The C–vacancy complex (C<sub>O</sub>–V<sub>O</sub>) in o-HfO<sub>2</sub> (Pca2<sub>1</sub>) (charge -1, spin 1/2, on the O site with 3 Hf at a mean 2.10 Å and the O site with 4 Hf at a mean 2.18 Å, about C1 symmetry, nucleus: O with 4 Hf at 2.13 to 2.27 Å, 2.15 Å from the atom with the most spin) was studied in PBEsol on HSE06 geometries (remark: this charge is never the stable one; the electron may be partly the host's own), where its isotropic ¹⁷O hyperfine coupling a equals -16.2 MHz, its axial ¹⁷O hyperfine coupling b (A∥ = a + 2b) equals -2.03 MHz, its quadrupole coupling eQVzz/h of ¹⁷O equals -1.12 MHz and its net spin on the atom (in its Voronoi cell) equals 0.016 electrons. Interstitial Cu in α-quartz SiO2 (P3221) (charge 0, spin 1/2, about C2 symmetry, nucleus: O with 2 Si at 1.62 Å, 4.57 Å from the atom with the most spin, mean of 2 alike) was studied in HSE06 (remark: this charge is never the stable one), where its isotropic ¹⁷O hyperfine coupling a equals -4.89 MHz, its axial ¹⁷O hyperfine coupling b (A∥ = a + 2b) equals -1.17 MHz, its quadrupole coupling eQVzz/h of ¹⁷O equals -4.95 MHz, its field-gradient asymmetry η equals 0.31, its net spin on the atom (in its Voronoi cell) equals 0.007 electrons and its net s spin on the atom (in its PAW sphere) equals 0.001 electrons.